Simulation summary

Formula	Symmetry	System	Functional	Remark	Result
SnGeSe4	-	In-on-Ge substitution (In_Ge) in a sheet, 25% In doping	PBE+D3	doubtful	total spin moment per cell 0.383 μB; maximum site-projected spin moment 0.019 μB
GaP (gallium phosphide)	P3m1, trigonal	Hg-on-Ga substitution (Hg_Ga), 1-in-18 replacement	LDA	doubtful	total spin moment per cell 0.000 μB; maximum site-projected spin moment 0.000 μB
LaPO4	I41/amd	Cl substituting for O, 1 in 24	GGA-PBEsol	-	total spin moment per cell 1 μB; maximum site-projected spin moment 0.277 μB
Cs2PtI6	Fm-3m	Al substituting for Pt, 1 in 4	r²SCAN+rVV10	doubtful	total spin moment per cell 0.498 μB; maximum site-projected spin moment 0.032 μB
Al2In2ScN5	R3m, rhombohedral	Cd-on-Al substitution (Cd_Al) (site 1 of 2), 25% Cd doping	GGA-PBE	doubtful: the moment doesn't fit the electron count, so bands are partly filled on this k-mesh	total spin moment per cell 0.662 μB; maximum site-projected spin moment 0.444 μB
vacancy-ordered double perovskite PdCs2I6	-	neutral vacant Cs site (Va_Cs), cell size N_atoms = 36	GGA-PBE	doubtful	total spin moment per cell 0.928 μB
thiospinel magnesium thiochromite	-	Pd-on-Cr substitution (Pd_Cr), 25% Pd doping	vdW-DF-C09	doubtful: the moment doesn't fit the electron count, so bands are partly filled on this k-mesh	total spin moment per cell 8.443 μB; maximum site-projected spin moment 2.801 μB
2H-molybdenum disulfide	-	neutral vacant Mo site (Va_Mo), biaxial ε∥ = +1% on (0001), 24 atoms/cell	LDA	doubtful: the moment doesn't fit the electron count, so bands are partly filled on this k-mesh	total spin moment per cell 1.52 μB; maximum site-projected spin moment 0.207 μB